First-principles data

Within r²SCAN+U, Mg6NiO8 [Fm-3m] (at 600 K) is found to have a size of cubic forces relative to harmonic forces in per cent for classical thermal motion of 19, a percent 4-phonon contribution to τ⁻¹ of heat-carrying phonons of 9 and a Wigner coherence term as a percentage of total κL of 11.
Ag2F8Mg [P21/c, #14] (300 K) was studied in r²SCAN, where its size of cubic forces relative to harmonic forces in per cent for classical thermal motion equals 19, its percent 4-phonon contribution to τ⁻¹ of heat-carrying phonons equals 16 and its Wigner coherence term as a percentage of total κL equals 16.